monoclinic Pd$_4$Cu$_3$In$_2$ intermetallic in C2/m, no. 12, (010) facet, 8.1 Å film by r²SCAN → average nearest-neighbour interatomic distance 2.626 angstrom, z$_{max}$ − z$_{min}$ of the slab's atomic positions 6.357 angstrom, minimum distance between any two atoms 2.501 angstrom
Y4SiGeS2 in I-4m2, (100) surface, 5.6 Å film by r²SCAN → average nearest-neighbour interatomic distance 2.807 angstrom, z$_{max}$ − z$_{min}$ of the slab's atomic positions 3.228 angstrom, minimum distance between any two atoms 2.792 angstrom